Relaxed structures from a DFT study of a Ga vacancy near the interface of Al2O3 on In0.5Ga0.5As(110)

They can include metastable forms and reference structures, such as a clean host or a free molecule. Learned potentials proposed many of the starting structures, and made any amorphous part.

A periodic cell (Al60As54Ga29H4In24O90, charge +1), relaxed in r2SCAN:
261
Lattice="11.849 0 0 0 12.4576 0 0.4713 -0.3127 30.4117" pbc="T T T"
As 1.614 4.145 0.136
As 1.595 8.266 0.186
As 7.323 8.303 0.173
As 1.582 -0.003 0.331
As 7.79 4.19 0.431
Ga 3.048 6.211 0.475
Ga 9.044 1.944 0.657
Ga 8.866 6.497 0.659
Ga 8.903 10.07 0.722
Ga 2.689 10.326 0.848
As 7.695 12.32 0.808
Ga 2.709 2.108 0.876
H 8.502 12.34 2.091
In 0.183 4.147 2.349
In 0.237 8.246 2.432
In 6.066 4.186 2.472
In 6.01 8.24 2.457
In 0.125 12.379 2.522
As 4.409 2.134 2.63
As 10.448 2.057 2.647
As 4.38 6.191 2.569
As 10.401 6.229 2.557
As 4.352 10.295 2.649
As 10.4 10.265 2.65
In 5.818 12.421 2.719
As 1.647 4.113 4.577
As 7.607 4.105 4.583
Ga 3.076 6.138 4.647
Ga 8.977 6.179 4.62
As 1.708 8.235 4.621
As 7.574 8.249 4.581
As 1.64 -0.035 4.687
As 7.561 -0.036 4.691
Ga 3.028 2.04 4.71
Ga 9.012 2.031 4.708
Ga 3.023 10.324 4.741
Ga 8.936 10.327 4.658
In 11.831 3.99 6.613
In 11.905 8.253 6.642
In 11.814 0.021 6.736
In 6.061 4.068 6.716
As 4.402 6.135 6.723
As 10.338 6.175 6.681
In 5.99 8.221 6.681
As 10.295 10.344 6.716
As 4.424 1.998 6.76
As 4.427 10.347 6.767
In 6.114 -0.063 6.898
As 10.112 2.066 6.901
As 7.756 3.926 8.693
As 1.586 4.02 8.744
Ga 2.98 6.086 8.743
Ga 8.941 6.067 8.727
As 1.631 8.193 8.731
As 7.62 8.193 8.737
As 1.614 -0.08 8.794
Ga 3.014 1.981 8.805
Ga 2.996 10.26 8.782
Ga 8.869 10.339 8.752
As 7.812 0.1 8.866
In 6.036 3.959 10.689
As 4.441 6.072 10.732
In 5.998 12.264 10.696
As 10.305 6.082 10.839
In 6.026 8.142 10.794
In 11.908 8.173 10.824
As 4.407 10.2 10.816
As 10.29 10.257 10.804
As 4.412 1.913 10.852
In 11.993 4.07 10.945
In 11.993 12.248 10.961
As 10.63 1.933 11.735
Ga 3.182 6.072 12.841
As 1.758 8.122 12.84
Ga 8.867 10.256 12.814
Ga 8.501 1.898 12.922
As 7.396 4.065 12.943
Ga 8.912 6.037 12.886
As 7.56 8.13 12.929
Ga 3.188 10.163 12.947
Ga 3.13 1.898 12.982
As 1.84 4.033 12.95
As 1.843 12.214 12.965
As 7.351 12.226 12.967
As 10.572 1.942 14.306
In 11.838 8.113 14.759
As 10.267 10.177 14.788
In 11.885 12.204 14.849
As 10.314 6.005 14.917
In 12.038 4.038 14.976
As 4.365 6.093 14.996
In 6.04 8.099 15.078
As 4.477 10.189 15.089
As 4.423 1.903 15.162
In 5.957 3.998 15.164
In 6.116 -0.145 15.304
Ga 2.543 6.33 16.653
Ga 2.7 9.928 16.781
As 7.989 3.725 16.94
Ga 9.019 10.133 16.885
Ga 2.788 1.942 17.018
Ga 9.037 5.948 17.035
As 1.592 12.233 16.983
As 1.03 8.166 17.07
As 7.619 7.997 17.192
As 7.911 -0.128 17.303
As 1.457 4.138 17.286
Ga 9.616 1.637 17.601
H 3.445 9.505 18.216
H 7.255 3.759 18.27
O 3.537 6.659 18.251
O 10.394 10.01 18.286
O 10.838 2.814 18.496
O 3.413 1.471 18.897
O 9.983 5.534 18.854
O 10.469 0.516 19.09
O 5.004 4.121 19.105
Al 11.377 4.468 19.126
Al 11.036 11.365 19.211
Al 2.14 0.156 19.329
Al 3.842 5.377 19.395
Al 3.871 8.006 19.37
Al 7.087 8.487 19.629
O 5.279 9.111 19.556
Al 9.788 9.135 19.734
O 8.101 9.919 19.671
O 0.827 11.216 19.791
O 8.813 7.697 19.875
Al 11.215 1.859 20.042
Al 4.037 2.742 19.969
O 6.318 11.641 20.037
O 2.81 4.157 20.204
O 3.264 11.286 20.201
O 1.14 1.39 20.296
Al 9.019 6.059 20.253
O 2.302 8.382 20.303
O 5.957 2.347 20.404
Al 6.258 4.07 20.373
O 0.702 5.708 20.386
O 4.577 6.653 20.403
Al 4.936 10.656 20.362
O 7.368 5.428 20.499
Al 1.943 10.117 20.547
O 11.323 8.578 20.664
Al 6.347 0.73 20.782
O 10.962 3.625 20.761
O 10.114 10.782 20.762
Al 8.145 11.239 20.766
Al 0.815 7.414 20.87
O 8.085 0.575 21.109
O 6.757 7.992 21.398
Al 1.692 4.652 21.487
Al 5.918 6.404 21.558
O 10.698 1.217 21.718
O 3.578 2.194 21.661
Al 1.894 1.823 21.826
O 5.424 4.588 21.861
O 9.848 5.96 21.87
Al 11.228 9.984 21.977
O 5.254 0.437 22.074
O 5.02 10.221 22.114
O 1.239 9.993 22.163
Al 9.036 1.443 22.259
Al 10.227 4.236 22.264
O 7.789 10.531 22.392
O 1.167 3.243 22.525
O 8.764 3.176 22.62
Al 6.499 9.286 22.561
O 2.65 5.486 22.702
O 0.592 7.095 22.688
O 1.447 0.533 22.978
Al 4.839 2.002 23.003
Al 10.654 7.183 23.002
Al 11.499 0.449 23.092
O 5.192 6.661 23.137
O 10.452 8.912 23.172
Al 4.35 5.079 23.33
O 11.068 11.269 23.303
Al 4.778 11.635 23.254
O 8.967 0.466 23.73
O 11.155 4.42 23.738
Al 1.991 9.699 23.737
O 2.907 8.215 23.835
O 6.47 1.994 23.885
Al 1.982 6.655 23.909
O 4.298 3.458 24.034
Al 7.979 11.418 23.962
Al 7.607 3.334 24.124
O 4.108 0.765 24.157
O 6.165 8.773 24.189
O 3.24 10.92 24.153
O 6.279 11.719 24.194
Al 0.49 3.037 24.324
O 11.207 1.595 24.39
Al 4.548 7.694 24.402
Al 2.37 0.611 24.509
O 6.919 4.79 24.646
O 10.147 6.751 24.626
Al 10.733 10.062 24.601
O 3.629 6.059 24.905
O 0.713 9.71 24.92
O 2.09 2.287 24.962
O 8.878 10.291 24.955
Al 6.012 0.684 25.298
Al 9.522 1.314 25.251
Al 11.255 5.377 25.279
O 8.837 2.956 25.356
O 0.928 6.439 25.389
Al 3.717 2.853 25.585
O 12.112 3.883 25.881
Al 6.573 8.553 25.909
O 7.737 0.5 25.971
Al 3.351 11.072 25.993
O 2.075 -0.157 26.055
O 7.543 7.054 26.068
O 4.836 8.223 26.124
Al 9.294 7.077 26.162
O 5.025 1.847 26.342
Al 6.865 5.358 26.281
O 4.959 11.532 26.314
O 10.787 10.367 26.369
Al 3.798 5.66 26.646
O 3.007 4.039 26.749
O 10.217 5.693 26.771
O 2.537 9.757 26.834
Al 0.666 9.992 26.777
Al 9.001 10.144 26.791
O 10.104 1.462 26.898
O 7.153 9.868 26.929
O 5.391 5.484 27.081
Al 1.197 6.868 27.142
Al 9.003 3.099 27.164
Al 1.34 3.717 27.289
O 9.466 8.416 27.291
O 2.915 7.011 27.431
O 7.75 4.361 27.475
Al 3.756 8.61 27.519
O 12.161 8.323 27.588
Al 7.938 0.388 27.741
Al 5.779 10.785 27.704
Al 1.771 0.359 27.836
O 0.958 2.012 27.83
O 0.756 5.329 27.961
O 0.507 11.499 27.969
O 9.092 11.511 27.986
Al 4.968 1.26 28.098
O 6.298 -0.07 28.311
O 3.407 0.584 28.271
Al 11.1 1.9 28.266
O 8.044 2.044 28.271
O 10.418 3.552 28.33
Al 10.869 5.256 28.366
O 4.754 9.63 28.48
Al 10.678 8.296 28.633
Al 6.951 3.378 28.843
Al 10.735 11.523 28.806
O 5.427 2.635 29.019
O 10.506 6.651 29.364
O 10.698 0.75 29.521
O 10.582 9.852 29.504
H 4.589 5.913 29.738

A periodic cell (Al60As54Ga29H4In24O90, charge +1), relaxed in r2SCAN:
261
Lattice="11.849 0 0 0 12.4576 0 0.4713 -0.3127 30.4117" pbc="T T T"
As 1.663 4.131 0.158
As 1.648 8.24 0.209
As 7.359 8.276 0.2
As 1.633 12.441 0.331
As 7.812 4.153 0.438
Ga 3.106 6.19 0.496
Ga 9.071 1.911 0.669
Ga 8.896 6.464 0.678
Ga 8.94 10.042 0.749
Ga 2.737 10.312 0.84
As 7.725 12.289 0.837
Ga 2.767 2.096 0.879
H 8.532 12.308 2.122
In 0.235 4.134 2.371
In 6.123 4.168 2.511
In 0.283 8.224 2.451
In 6.06 8.22 2.487
In 0.175 12.369 2.521
As 4.462 2.121 2.649
As 4.436 6.169 2.598
As 10.442 6.207 2.574
As 4.403 10.271 2.645
As 10.493 2.042 2.65
As 10.455 10.25 2.665
In 5.854 12.403 2.75
As 1.694 4.11 4.603
As 7.674 4.098 4.627
As 1.755 8.22 4.644
As 7.638 8.242 4.601
As 1.706 -0.042 4.676
As 7.624 -0.045 4.728
Ga 3.08 2.046 4.724
Ga 9.066 2.021 4.719
Ga 3.133 6.133 4.677
Ga 9.041 6.176 4.656
Ga 3.065 10.318 4.724
Ga 9.001 10.317 4.684
In 11.887 0.036 6.723
In 11.9 4.012 6.665
As 10.385 6.179 6.728
In 6.051 8.224 6.694
In 0.107 8.257 6.676
As 4.477 10.338 6.746
As 10.362 10.352 6.744
As 4.482 2.02 6.781
In 6.136 4.069 6.765
As 4.473 6.138 6.751
In 6.123 -0.059 6.906
As 10.199 2.059 6.905
As 1.683 -0.05 8.783
As 7.899 0.155 8.849
Ga 3.067 2.024 8.825
As 7.798 3.99 8.795
As 1.658 4.074 8.773
Ga 3.053 6.116 8.771
Ga 8.997 6.124 8.798
As 1.701 8.226 8.756
As 7.646 8.232 8.77
Ga 3.052 10.298 8.756
Ga 8.913 10.367 8.777
In 6.094 -0.088 10.743
In 11.888 0.004 10.841
As 10.196 2.023 10.797
In 6.126 4.03 10.823
As 4.471 6.112 10.791
In 6.04 8.195 10.828
In 11.961 8.234 10.842
As 4.47 10.305 10.765
As 10.352 10.32 10.813
As 4.47 1.991 10.88
In 11.906 3.991 10.876
As 10.38 6.15 10.878
Ga 3.132 10.285 12.81
Ga 8.907 10.313 12.815
As 1.741 -0.104 12.873
As 7.576 -0.052 12.942
As 1.742 4.041 12.924
Ga 3.125 6.094 12.854
Ga 8.997 6.126 12.939
As 1.77 8.203 12.868
As 7.608 8.194 12.93
Ga 3.122 1.972 12.974
Ga 8.981 1.991 12.958
As 7.598 4.074 13.009
As 10.284 10.244 14.808
As 4.529 10.332 14.836
In 11.867 12.304 14.839
In 11.954 8.261 14.907
As 10.434 1.981 14.987
In 12.034 4.045 15.038
As 4.385 6.124 14.974
As 10.424 6.123 14.989
In 6.007 8.177 15.015
As 4.436 1.98 15.134
In 6.021 4.046 15.13
In 6.153 -0.059 15.204
Ga 2.625 6.445 16.681
Ga 2.998 10.312 16.726
As 1.6 -0.082 16.914
Ga 8.943 10.153 16.873
Ga 2.793 2.044 17.014
As 7.934 3.769 17.017
Ga 9.035 5.969 17.021
As 1.376 8.474 17.117
As 7.851 -0.107 17.231
As 7.566 8.007 17.162
As 1.504 4.268 17.308
Ga 9.665 1.746 17.387
H 3.986 10.431 17.954
H 7.174 3.946 18.317
O 3.586 6.646 18.324
O 10.329 9.995 18.265
O 10.872 2.841 18.473
O 3.396 1.458 18.888
O 9.978 5.544 18.864
O 10.444 0.519 18.998
O 4.978 4.072 19.135
Al 11.369 4.469 19.128
Al 10.973 11.363 19.175
Al 2.106 0.148 19.283
Al 3.791 5.293 19.406
Al 3.863 7.858 19.571
Al 7.039 8.449 19.608
O 5.167 9.039 19.558
Al 9.742 9.111 19.709
O 8.043 9.888 19.661
O 0.777 11.197 19.72
O 8.764 7.672 19.869
Al 11.179 1.841 19.983
Al 4.021 2.689 19.987
O 6.266 11.602 20.008
O 2.77 4.09 20.231
O 3.194 11.283 20.224
O 1.107 1.363 20.275
Al 8.994 6.037 20.255
O 2.288 8.373 20.332
Al 4.862 10.632 20.302
O 5.939 2.299 20.399
Al 6.243 4.018 20.392
O 0.695 5.697 20.401
O 7.343 5.396 20.53
O 4.516 6.512 20.524
Al 1.874 10.116 20.524
O 11.287 8.556 20.645
O 10.066 10.762 20.74
Al 6.312 0.681 20.768
O 10.937 3.611 20.759
Al 8.109 11.198 20.765
Al 0.78 7.398 20.889
O 8.049 0.527 21.093
O 6.693 7.953 21.38
Al 1.657 4.614 21.501
Al 5.934 6.325 21.606
O 10.663 1.18 21.678
O 3.551 2.146 21.672
Al 1.861 1.785 21.805
O 5.441 4.501 21.913
O 9.816 5.939 21.875
Al 11.174 9.961 21.962
O 5.238 0.408 22.077
O 1.183 9.974 22.143
O 4.98 10.197 22.074
Al 9.005 1.407 22.233
Al 10.195 4.207 22.258
O 7.753 10.489 22.386
O 1.137 3.2 22.529
Al 6.447 9.258 22.538
O 8.734 3.14 22.61
O 2.619 5.445 22.716
O 0.561 7.079 22.698
O 1.413 0.499 22.965
Al 4.816 1.97 23.006
Al 10.621 7.155 23.007
Al 11.465 0.422 23.061
O 5.195 6.596 23.175
O 10.411 8.885 23.16
Al 4.747 11.599 23.233
Al 4.322 5.03 23.343
O 11.024 11.243 23.289
O 8.929 0.435 23.712
O 11.125 4.396 23.731
Al 1.957 9.664 23.71
O 2.883 8.181 23.815
O 6.44 1.957 23.896
Al 1.956 6.622 23.917
Al 7.946 11.383 23.953
Al 7.58 3.295 24.119
O 4.265 3.416 24.05
O 3.211 10.88 24.132
O 4.078 0.728 24.157
O 6.124 8.747 24.172
O 6.245 11.677 24.187
Al 0.458 3.001 24.313
O 11.171 1.563 24.366
Al 4.518 7.656 24.401
Al 2.337 0.575 24.495
O 10.121 6.727 24.632
Al 10.706 10.036 24.591
O 6.913 4.755 24.655
O 3.589 6.031 24.912
O 0.685 9.678 24.903
O 2.054 2.245 24.97
O 8.853 10.263 24.951
Al 9.494 1.275 25.236
Al 5.983 0.644 25.291
Al 11.225 5.345 25.276
O 8.811 2.916 25.352
O 0.899 6.406 25.394
Al 3.687 2.802 25.593
O 12.08 3.848 25.871
Al 6.546 8.524 25.892
O 2.048 -0.201 26.04
O 7.713 0.456 25.964
Al 3.325 11.028 25.969
O 7.517 7.025 26.067
O 4.811 8.19 26.12
Al 9.266 7.046 26.166
O 5.005 1.808 26.346
Al 6.845 5.322 26.286
O 4.929 11.49 26.308
O 10.766 10.332 26.363
Al 3.772 5.621 26.647
O 2.983 3.999 26.749
O 10.189 5.66 26.771
O 2.514 9.717 26.82
Al 0.646 9.956 26.766
Al 8.977 10.11 26.786
O 10.083 1.418 26.884
O 7.128 9.834 26.919
O 5.366 5.449 27.077
Al 1.174 6.829 27.146
Al 8.978 3.059 27.156
Al 1.312 3.679 27.269
O 9.444 8.385 27.295
O 2.892 6.973 27.438
O 7.727 4.321 27.484
Al 3.731 8.575 27.517
O 12.143 8.289 27.591
Al 7.916 0.346 27.734
Al 5.752 10.747 27.697
Al 1.751 0.327 27.815
O 0.936 1.981 27.825
O 0.734 5.284 27.959
O 0.492 11.466 27.966
O 9.073 11.472 27.988
Al 4.952 1.224 28.098
O 6.276 -0.111 28.306
O 3.383 0.561 28.256
Al 11.077 1.86 28.252
O 8.03 2 28.271
O 10.397 3.512 28.319
Al 10.846 5.217 28.362
O 4.73 9.594 28.48
Al 10.658 8.264 28.633
Al 10.72 11.488 28.801
Al 6.945 3.333 28.858
O 5.42 2.588 29.036
O 10.505 6.615 29.364
O 10.691 0.714 29.516
O 10.582 9.821 29.507
H 4.647 5.892 29.761

A periodic cell (Al60As54Ga29H4In24O90, charge +2, net moment 1 μB), relaxed in r2SCAN:
261
Lattice="11.849 0 0 0 12.4576 0 0.4713 -0.3127 30.4117" pbc="T T T"
As 1.616 4.112 0.15
As 1.615 8.215 0.192
As 7.324 8.26 0.174
As 1.599 12.423 0.323
As 7.795 4.147 0.428
Ga 3.066 6.155 0.476
Ga 9.048 1.896 0.642
Ga 8.87 6.455 0.651
Ga 8.904 10.03 0.713
Ga 2.706 10.287 0.806
As 7.699 12.279 0.796
Ga 2.731 2.077 0.857
H 8.506 12.294 2.081
In 0.19 4.121 2.361
In 0.245 8.219 2.423
In 6.088 4.161 2.47
In 6.02 8.207 2.454
In 0.139 12.355 2.503
As 10.453 2.03 2.643
As 4.424 2.119 2.622
As 4.387 6.159 2.581
As 10.41 6.204 2.553
As 10.414 10.243 2.635
As 4.367 10.263 2.61
In 5.817 12.396 2.685
As 1.637 4.093 4.602
As 7.616 4.1 4.598
Ga 8.997 6.163 4.611
As 1.724 8.225 4.611
As 7.595 8.234 4.574
Ga 8.958 10.305 4.638
As 1.677 -0.042 4.655
Ga 3.052 2.041 4.702
Ga 8.979 1.996 4.667
Ga 3.082 6.121 4.656
Ga 3.043 10.315 4.695
As 7.561 12.394 4.661
In 11.939 8.246 6.64
In 11.859 0.03 6.693
In 11.843 4.023 6.674
In 6.086 4.101 6.741
As 4.421 6.166 6.726
As 10.333 6.191 6.692
In 6.015 8.244 6.669
As 10.342 10.348 6.685
As 4.449 10.367 6.721
As 4.447 2.035 6.753
In 6.116 -0.04 6.856
As 10.121 2.032 6.852
As 7.753 4.002 8.739
Ga 3.009 6.161 8.746
As 1.657 8.265 8.736
As 7.642 8.269 8.73
Ga 3.025 10.331 8.732
Ga 8.952 10.374 8.724
As 1.643 -0.016 8.767
As 7.854 0.133 8.796
Ga 3.047 2.037 8.8
As 1.624 4.088 8.761
Ga 8.95 6.131 8.753
In 6.047 -0.025 10.708
In 6.048 4.109 10.725
As 4.471 10.334 10.729
As 4.445 6.2 10.752
As 10.34 6.182 10.848
In 6.057 8.248 10.794
In 11.947 8.262 10.843
As 10.332 10.35 10.794
In 12.017 -0.099 10.93
As 4.436 2.043 10.859
In 0.185 4.176 10.955
As 10.645 2.049 11.671
Ga 3.227 10.298 12.846
Ga 8.909 10.341 12.802
As 1.848 -0.131 12.94
As 7.436 -0.099 12.935
Ga 8.534 2.049 12.896
Ga 3.201 6.196 12.87
Ga 8.985 6.174 12.922
As 7.587 8.236 12.925
As 1.794 8.256 12.854
Ga 3.149 2 12.998
As 1.878 4.145 12.952
As 7.438 4.215 12.962
As 10.607 2.073 14.235
In 11.859 -0.143 14.81
As 10.274 10.267 14.802
In 11.97 8.302 14.879
As 4.544 10.348 14.924
In 12.066 4.152 14.966
As 4.39 6.196 15.017
As 10.414 6.178 14.957
In 6.04 8.215 15.06
As 4.439 2.006 15.17
In 5.98 4.096 15.172
In 6.16 -0.025 15.253
Ga 2.59 6.464 16.696
Ga 2.919 10.315 16.743
As 1.526 -0.043 16.929
As 8.02 3.769 16.919
Ga 8.988 10.17 16.889
Ga 2.77 2.048 17.02
Ga 9.061 5.991 17.022
As 1.309 8.469 17.134
As 7.605 8.031 17.175
As 7.891 -0.08 17.296
As 1.46 4.26 17.284
Ga 9.635 1.638 17.615
H 3.866 10.444 18.003
H 7.289 3.85 18.249
O 3.556 6.636 18.336
O 10.351 10 18.287
O 10.875 2.802 18.494
O 3.392 1.455 18.881
O 9.985 5.527 18.861
O 10.443 0.508 19.103
O 5.001 4.067 19.128
Al 11.381 4.462 19.131
Al 10.99 11.349 19.223
Al 2.116 0.144 19.303
Al 3.817 5.289 19.413
Al 3.869 7.856 19.574
Al 7.051 8.447 19.621
O 5.173 9.04 19.554
Al 9.755 9.1 19.726
O 8.062 9.88 19.676
O 0.802 11.193 19.733
O 8.776 7.66 19.869
Al 4.034 2.679 19.984
O 6.279 11.587 20.027
Al 11.211 1.843 20.054
O 2.784 4.085 20.217
O 1.126 1.357 20.303
Al 9.006 6.025 20.257
O 2.298 8.37 20.337
Al 4.871 10.625 20.325
O 3.208 11.291 20.253
O 5.948 2.288 20.393
Al 6.253 4.007 20.399
O 0.705 5.682 20.397
O 7.357 5.379 20.522
O 4.545 6.512 20.513
Al 1.894 10.113 20.548
O 11.297 8.543 20.657
Al 6.324 0.672 20.778
O 10.948 3.603 20.764
O 10.083 10.746 20.764
Al 8.112 11.19 20.78
Al 0.789 7.385 20.892
O 8.061 0.52 21.109
O 6.706 7.947 21.385
Al 1.675 4.604 21.501
Al 5.948 6.319 21.611
O 10.679 1.185 21.722
O 3.568 2.144 21.673
Al 1.884 1.775 21.833
O 5.452 4.497 21.914
O 9.827 5.925 21.876
Al 11.185 9.944 21.985
O 5.246 0.397 22.083
O 4.987 10.181 22.089
O 1.192 9.963 22.16
Al 9.011 1.396 22.258
Al 10.2 4.196 22.27
O 7.762 10.48 22.399
O 1.151 3.195 22.536
O 8.739 3.131 22.619
Al 6.458 9.248 22.552
O 2.637 5.439 22.712
O 0.57 7.061 22.699
O 1.424 0.488 22.985
Al 4.827 1.958 23.017
Al 10.631 7.14 23.014
Al 11.476 0.408 23.096
O 5.202 6.592 23.175
O 10.42 8.868 23.176
Al 4.753 11.588 23.243
O 11.034 11.229 23.308
Al 4.336 5.022 23.352
O 8.94 0.421 23.73
O 11.134 4.38 23.738
Al 1.964 9.653 23.728
O 2.889 8.169 23.823
O 6.449 1.944 23.903
Al 1.966 6.608 23.919
Al 7.95 11.372 23.97
Al 7.583 3.285 24.13
O 4.274 3.407 24.055
O 3.22 10.867 24.147
O 4.086 0.716 24.164
O 6.132 8.735 24.183
O 6.249 11.664 24.197
Al 0.466 2.991 24.326
O 11.184 1.55 24.396
Al 4.526 7.648 24.407
Al 2.348 0.569 24.514
O 10.124 6.708 24.634
Al 10.709 10.021 24.608
O 6.906 4.744 24.658
O 3.601 6.019 24.916
O 0.69 9.665 24.918
O 2.065 2.24 24.98
O 8.855 10.246 24.963
Al 5.981 0.627 25.305
Al 9.498 1.265 25.253
Al 11.231 5.333 25.282
O 8.816 2.908 25.361
O 0.906 6.394 25.395
Al 3.696 2.801 25.602
O 12.085 3.838 25.882
Al 6.551 8.514 25.903
O 7.713 0.444 25.973
Al 3.333 11.018 25.981
O 2.06 -0.208 26.055
O 7.519 7.014 26.07
O 4.816 8.182 26.128
Al 9.268 7.032 26.167
Al 6.845 5.315 26.289
O 4.935 11.488 26.322
O 5.005 1.798 26.356
O 10.768 10.322 26.378
Al 3.778 5.614 26.654
O 2.988 3.994 26.759
O 10.194 5.649 26.776
O 2.518 9.708 26.832
Al 0.65 9.947 26.776
Al 8.977 10.099 26.796
O 10.079 1.409 26.902
O 7.128 9.823 26.934
O 5.37 5.438 27.09
Al 1.178 6.82 27.146
Al 8.979 3.052 27.166
Al 1.318 3.672 27.279
O 9.445 8.371 27.297
O 2.896 6.966 27.442
O 7.728 4.315 27.485
Al 3.735 8.566 27.522
O 12.146 8.277 27.595
Al 7.915 0.339 27.742
Al 5.755 10.738 27.711
Al 1.755 0.318 27.825
O 0.94 1.972 27.833
O 0.737 5.279 27.965
O 0.494 11.459 27.972
O 9.071 11.464 27.994
Al 4.951 1.213 28.108
O 6.277 -0.119 28.321
O 3.383 0.552 28.283
Al 11.082 1.854 28.26
O 8.021 1.995 28.275
O 10.397 3.504 28.332
Al 10.851 5.208 28.365
O 4.726 9.588 28.493
Al 10.66 8.251 28.63
Al 6.931 3.33 28.847
Al 10.719 11.479 28.798
O 5.409 2.583 29.044
O 10.497 6.604 29.368
O 10.687 0.708 29.523
O 10.573 9.808 29.504
H 4.615 5.859 29.751
